{"formula": "ferroelectric orthorhombic HfO2", "case": "Al–F complex (AlHf–FO), in its lowest form at each charge", "xc": "r²SCAN", "remark": "not checked against measurements", "relaxation volume of the defect with charge -2, electron chemical potential at the VBM [Å³]": -2.6, "defect relaxation volume in charge state -2 at EF = E_CBM [Å³]": -6.1, "change in formation energy per unit tensile biaxial strain in the (001) plane for charge state -2 with the Fermi level at the valence band maximum [meV/%]": -11, "dE_f/dε (uniaxial stress ∥ [100], tensile ε > 0, q = -2, EF = E_VBM) [meV/%]": 32}